Calculated properties

compound	symmetry	case	theory	remark	result
a shorted capacitor of tetragonal (P4mm) PbZr0.5Ti0.5O3 (001) between Co-ended CoAl(001) electrodes	-	16 cation planes thick, ending in (Zr,Ti)O2 below and PbO above, ordered alloy, CsCl-type CoAl strained to fit the film, abrupt single-domain model, polarized away from the top interface, planes counted from the interface that the polarization points away from	r2SCAN+rVV10	not checked against measurements	polar cation–anion off-centring along the film normal in cation layer 13 0.41 Å; polar cation–anion off-centring along the film normal in cation layer 14 0.31 Å; polar cation–anion off-centring along the film normal in cation layer 15 0.41 Å; polar cation–anion off-centring along the film normal in cation layer 16 0.27 Å
AlN(10-10) with one NH2 adsorbed at each top-layer Al site and one H at each top-layer N site	-	Si atom (in C4H13N2Si; bonded to H and 2 N, and to N of the surface) of the adsorbed product of the step N-H* + SiH(NMe2)3 → N-SiH(NMe2)2* + HNMe2, adsorbate coverage of 1.08 per nm²	PBEsol ΔSCF on r2SCAN+rVV10 geometries	not checked against measurements; the product may have lower forms	Si 2p3/2 core-level shift with respect to Si with H and 3 N neighbors in free SiH(NMe2)3 -1.18 eV
Zr3Al	Pm-3m, no. 221	one excess Zr atom, on an Al site, having kicked out the Al atom	PBEsol + defect scattering theory	not checked against measurements; a host atom left its site as it relaxed	specific residual resistivity (dilute limit) 61.4 μΩ cm per at.%
the aqueous conversion of [Ce(C2O4)3(H2O)2]³⁻ (distorted dodecahedral, doublet, ligand bound by 6 carboxyl O) to [Ce(C2O4)3(H2O)3]³⁻ (capped square antiprismatic, doublet, ligand bound by 6 carboxyl O)	-	balanced by liquid water; ligand, in any protonation state: oxalate	PBE0-D3(BJ)/SMD//B3LYP-D4 with no outer waters	not checked against measurements	standard Gibbs energy change at 25 °C 20.9 kJ mol⁻¹
amorphous Ga-Zn-O with Ga:Zn = 2:1	-	Zn atom (bonded to 4 O; 3.49 Å from the defect) at an O vacancy (charge 0; the missing O was bonded to 2 Ga and 1 Zn; nearest metals Ga at 1.5 Å, Ga at 1.5 Å, Zn at 2.3 Å, Ga at 2.9 Å and Ga at 3.3 Å)	HSE06 on r2SCAN geometries	such values missed their lab check; a learned potential made the glass	C_Q(⁶⁷Zn) -20.2 MHz
hafnium disilicide	Cmcm, no. 63	freestanding 1.09-nm-thick (001)-oriented thin film, 6-layer slab at 300 K, current in the [1-10] direction	PBEsol on rescaled r2SCAN geometries	not checked against measurements	conductance per unit width in the ballistic limit 3.96 G₀/nm; ballistic conductance per unit cross-sectional area 0.283 ×10¹⁵ S/m²; bulk-normalized ballistic conductance per area 1.09; (σ/τ)/(σ/τ)_bulk at equal constant τ 1.21
amorphous SiO2 with 4.1 OH per nm²	-	etch step (*O)SiF3 + HF(g) + MeOH(g) → *OH + CH3OH(g) + SiF4(g) (HF breaking the last Si-O back bond, with MeOH as the proton's relay; once the site has reacted with 2 HF), at the Si that starts bonded to F at 1.56, F at 1.57, F at 1.57 and O at 1.60 Å, whose 1.60 Å bond breaks, 1.45 nm² cell	rev-vdW-DF2//r2SCAN+rVV10	not checked against measurements; one patch of a glass that a learned potential made; one site of one small amorphous model; the surface is metastable, as it has a lower form	E_coads (both molecules before reaction, negative when bound) -1.26 eV; ΔE_rxn with reactants and products at infinite separation 0.08 eV; overall reaction energy at the best site identified (reactants and products both separated) -0.24 eV; reaction energy from separated reactants to adsorbed products -0.84 eV
amorphous SnO2 network	-	reaction Sn-O + HBr → Sn-Br + H-O of one molecule with one Sn-O bond, one typical bond, r = 2.06 Å, θ(Sn–O–Sn) = 119°/131° to it, nearest neighbors of attacked Sn: 5 O, of leaving O: 3 Sn	r2SCAN on r2SCAN+rVV10 geometries	the same calculation in r2SCAN+rVV10 missed its lab check on reaction energies; a learned potential made the glass; other bonds change too; the search is unsure in glasses with a metal; the molecule falls apart with no barrier	overall reaction energy from the free gas molecule and guest-free glass to the product (negative if downhill) 3.32 eV